Calculated properties

crystal & symmetry & system & functional & minimum Br-Rh distance [angstrom] & minimum Br-Si distance [angstrom] & distance from Br to the nearest occupied ideal Rh lattice site [angstrom] & off-centre distance of Br from the nearest Si vacancy site [angstrom] & jump length of Br [angstrom] \\
\hline
orthorhombic rhodium silicide RhSi & Pnma & Br interstitial migration, at rest Br takes a site of Si and pushes that atom out, at the highest saddle for diffusion in three dimensions, Br next to 3 Rh and 3 Si, host Si displaced off the lattice sites & r2SCAN & 2.25 & 2.38 & 1.59 & 2.1 & 3.07 \\